When the oxidative addition of PH₃ to Ir(acac)(CO)₂ to form IrH(acac)(PH₂)(CO)₂ in the gas phase (acac: acetylacetonate) is calculated with ωB97X-D3(BJ), the Ir Hirshfeld charge (product) is 0.17 e. We ran ωB97X-D3(BJ) on the gas-phase oxidative addition IrCp + CH4 → IrH(CH3)Cp and found that its Ir Hirshfeld charge (product) is 0.14 e. When the gas-phase oxidative addition Ir(hfac)(CO)2 + N2H4 → Ir(hfac)(NH2)2(CO)2 (hfac: hexafluoroacetylacetonate) is calculated with ωB97X-D3(BJ), the Ir Hirshfeld charge (product) is 0.34 e. When the gas-phase oxidative addition IrH(CO)3 + CH4 → IrH2(CH3)(CO)3 is calculated with ωB97X-D3(BJ), the Ir Hirshfeld charge (product) is 0.05 e.